Simulation summary

monoclinic CuCrP2Se6 (C2, No. 5) was studied in r²SCAN+rVV10 (remark: At 298 K the displacement of Cu is too large for harmonic theory to hold), where its vibrational free energy (50 K) equals 33 meV/atom, its vibrational free energy (100 K) equals 27 meV/atom, its vibrational free energy (200 K) equals 4 meV/atom, its vibrational free energy (298 K) equals -29 meV/atom, its vibrational free energy (600 K) equals -172 meV/atom and its vibrational free energy (1000 K) equals -421 meV/atom.

orthorhombic SrMg2Au (Cmcm, No. 63) was studied in DFT (r2SCAN), where its vibrational free energy (50 K) equals 24 meV/atom, its vibrational free energy (100 K) equals 18 meV/atom, its vibrational free energy (200 K) equals -6 meV/atom, its vibrational free energy (298 K) equals -42 meV/atom, its vibrational free energy (600 K) equals -195 meV/atom and its vibrational free energy (1000 K) equals -459 meV/atom.

trigonal Na3RhCl6 (P-31c, No. 163) was studied in DFT (r2SCAN), where its vibrational free energy (50 K) equals 31 meV/atom, its vibrational free energy (100 K) equals 27 meV/atom, its vibrational free energy (200 K) equals 8 meV/atom, its vibrational free energy (298 K) equals -23 meV/atom, its vibrational free energy (600 K) equals -158 meV/atom and its vibrational free energy (1000 K) equals -397 meV/atom.

β-GaSe (P63/mmc) was studied in r²SCAN+rVV10, where its vibrational free energy (50 K) equals 30 meV/atom, its vibrational free energy (100 K) equals 25 meV/atom, its vibrational free energy (200 K) equals 5 meV/atom, its vibrational free energy (298 K) equals -26 meV/atom, its vibrational free energy (600 K) equals -165 meV/atom and its vibrational free energy (1000 K) equals -409 meV/atom.

A15 Mo3Ga was studied in DFT (r2SCAN), where its vibrational free energy (50 K) equals 37 meV/atom, its vibrational free energy (100 K) equals 35 meV/atom, its vibrational free energy (200 K) equals 21 meV/atom, its vibrational free energy (298 K) equals -4 meV/atom, its vibrational free energy (600 K) equals -121 meV/atom and its vibrational free energy (1000 K) equals -335 meV/atom.

monoclinic MgSeO3·2H2O (P2_1/c, No. 14) was studied in DFT (r2SCAN), where its vibrational free energy (50 K) equals 160 meV/atom, its vibrational free energy (100 K) equals 159 meV/atom, its vibrational free energy (200 K) equals 153 meV/atom, its vibrational free energy (298 K) equals 141 meV/atom, its vibrational free energy (600 K) equals 77 meV/atom and its vibrational free energy (1000 K) equals -53 meV/atom.

Within DFT (r2SCAN), tetragonal MgGeP2 (P-4m2, No. 115) is found to have a vibrational free energy (50 K) of 47 meV/atom, a vibrational free energy (100 K) of 45 meV/atom, a vibrational free energy (200 K) of 32 meV/atom, a vibrational free energy (298 K) of 11 meV/atom, a vibrational free energy (600 K) of -96 meV/atom and a vibrational free energy (1000 K) of -295 meV/atom.

monoclinic Ba2GeSe2S2 (P2_1/m, No. 11) was studied in r²SCAN+rVV10, where its vibrational free energy (50 K) equals 27 meV/atom, its vibrational free energy (100 K) equals 22 meV/atom, its vibrational free energy (200 K) equals -3 meV/atom, its vibrational free energy (298 K) equals -38 meV/atom, its vibrational free energy (600 K) equals -188 meV/atom and its vibrational free energy (1000 K) equals -446 meV/atom.

orthorhombic GaAlCl4 (Pnna, No. 52) was studied in r²SCAN+rVV10, where its vibrational free energy (50 K) equals 31 meV/atom, its vibrational free energy (100 K) equals 25 meV/atom, its vibrational free energy (200 K) equals -1 meV/atom, its vibrational free energy (298 K) equals -36 meV/atom, its vibrational free energy (600 K) equals -187 meV/atom and its vibrational free energy (1000 K) equals -447 meV/atom.

Within DFT (r2SCAN), monoclinic Sr4GeN4 (C2/c, No. 15) is found to have a vibrational free energy (50 K) of 49 meV/atom, a vibrational free energy (100 K) of 46 meV/atom, a vibrational free energy (200 K) of 32 meV/atom, a vibrational free energy (298 K) of 9 meV/atom, a vibrational free energy (600 K) of -101 meV/atom and a vibrational free energy (1000 K) of -304 meV/atom.

rhombohedral LiCa3OsO6 (R-3c, No. 167) was studied in DFT (r2SCAN), where its vibrational free energy (50 K) equals 60 meV/atom, its vibrational free energy (100 K) equals 58 meV/atom, its vibrational free energy (200 K) equals 49 meV/atom, its vibrational free energy (298 K) equals 32 meV/atom, its vibrational free energy (600 K) equals -59 meV/atom and its vibrational free energy (1000 K) equals -236 meV/atom.

monoclinic NaCrF4 (P2_1/c, No. 14) was studied in r²SCAN+U, where its vibrational free energy (50 K) equals 55 meV/atom, its vibrational free energy (100 K) equals 53 meV/atom, its vibrational free energy (200 K) equals 42 meV/atom, its vibrational free energy (298 K) equals 22 meV/atom, its vibrational free energy (600 K) equals -76 meV/atom and its vibrational free energy (1000 K) equals -264 meV/atom.